r²SCAN predicts that La3Au2Zn2Si4 in Immm has an electron occupation of the 3d subshell per zinc atom of 9.9, an occupied Zn 3d band centre relative to E_F of -7.94 eV, an electron occupation of the 3p subshell per silicon atom of 3.3 and an occupied Si 3p band centre relative to E_F of -3.11 eV.